Simulation summary

Task: estimate the r2SCAN+rVV10 result for the reaction Si-O + CH3OH → Si-OCH3 + H-O of one molecule with one Si-O bond in amorphous silicon oxycarbide with 9% C and no H (modelled as Si42C10O64) (at one 1.63 Å bond picked as typical, with the attacked Si bonded to 4 O, and the leaving O to 2 Si at an angle of 134° to the bond, at the transition state) (remark: the glass is a bond-switching model).
Answer: partial charge of the attacked silicon from Bader analysis 3.25 e, net Bader charge on the departing O -1.53 e, atoms-in-molecules (AIM) net charge of the molecule's oxygen -1.31 e and q_Bader(transferred H) 0.64 e

Q: What does r2SCAN+rVV10 give for the reaction Si-O + H2S → Si-SH + H-O of one molecule with one Si-O bond in HfSiO₄ glass (bare glass, at a typical 1.66 Å Si–O bond, attacked Si bonded to 4 O, leaving O to 1 Si and 2 Hf at 100° and 101° to the bond) (remark: a learned potential made the glass)?
A: The partial charge of the attacked silicon from Bader analysis is 3.21 e and the net Bader charge on the departing O is -1.45 e.

Q: What does r2SCAN+rVV10 give for the reaction Si-O + HBr → Si-Br + H-O of one molecule with one Si-O bond in amorphous MgSiO3 (at one 1.73 Å bond picked as typical, with the attacked Si bonded to 4 O, and the leaving O to 2 Si and 1 Mg at angles of 120° and 132° to the bond, in the product) (remark: a learned potential made the glass; other bonds change too; the molecule falls apart with no barrier)?
A: The partial charge of the attacked silicon from Bader analysis is 3.12 e, the net Bader charge on the departing O is -1.52 e, the atoms-in-molecules (AIM) net charge of the molecule's bromine is -0.75 e and the q_Bader(transferred H) is 0.67 e.

Q: What does r2SCAN+rVV10 give for the reaction Si-H + H2S → Si-SH + H2 of one molecule with one Si-H bond in a-Si:H with 10 at.% H (H₁₂Si₁₀₈ model) (at one 1.49 Å bond picked as typical, with the attacked Si bonded to 2 H and 2 Si, and the leaving H to 1 Si, in the product) (remark: a learned potential made the glass)?
A: The partial charge of the attacked silicon from Bader analysis is 1.29 e and the atoms-in-molecules (AIM) net charge of the molecule's sulfur is -0.63 e.

Task: estimate the r2SCAN+rVV10 result for the reaction Si-O + HBr → Si-Br + H-O of one molecule with one Si-O bond in amorphous SiO2 with one OH group to six Si (modelled as Si36O75H6) (at one 1.59 Å bond picked as typical, with the attacked Si bonded to 4 O, and the leaving O to 2 Si at an angle of 172° to the bond, with the molecule beside it, before it reacts) (remark: the glass is a bond-switching model).
Answer: partial charge of the attacked silicon from Bader analysis 3.26 e, net Bader charge on the departing O -1.65 e, atoms-in-molecules (AIM) net charge of the molecule's bromine -0.17 e and q_Bader(transferred H) 0.19 e

Task: estimate the r2SCAN+rVV10 result for the reaction Si-O + HCl → Si-Cl + H-O of one molecule with one Si-O bond in densified form of amorphous SiO₂ (transition state for attack on a representative 1.62 Å Si–O bond, attacked Si coordinated by 4 O, leaving O by 2 Si at 139° to that bond) (remark: the glass is a bond-switching model; the attacked bond doesn't fully break).
Answer: partial charge of the attacked silicon from Bader analysis 3.25 e, net Bader charge on the departing O -1.55 e, atoms-in-molecules (AIM) net charge of the molecule's chlorine -0.65 e and q_Bader(transferred H) 0.59 e

Q: What does r2SCAN+rVV10 give for the reaction Si-O + H2 → Si-H + H-O of one molecule with one Si-O bond in SiOₓ glass (x = 1.75, simulated as Si₄₀O₇₀) (single representative site in the absence of the molecule, bond length 1.61 Å, bond angle 123° at O, nearest neighbors 4 O for the attacked Si and 2 Si for the leaving O) (remark: the glass is a bond-switching model)?
A: The partial charge of the attacked silicon from Bader analysis is 3.27 e and the net Bader charge on the departing O is -1.62 e.

Task: estimate the r2SCAN+rVV10 result for the reaction Si-C + HCl → Si-Cl + H-C of one molecule with one Si-C bond in amorphous SiOCN with 11% H (modelled as Si40O40N18C10H14) (at one 1.88 Å bond picked as typical, with the attacked Si bonded to 2 O, 1 N and 1 C, and the leaving C to 4 Si at angles of 105°, 111° and 122° to the bond, in the product) (remark: the glass is a bond-switching model).
Answer: partial charge of the attacked silicon from Bader analysis 3.11 e, net Bader charge on the departing C -2.13 e, atoms-in-molecules (AIM) net charge of the molecule's chlorine -0.74 e and q_Bader(transferred H) 0.07 e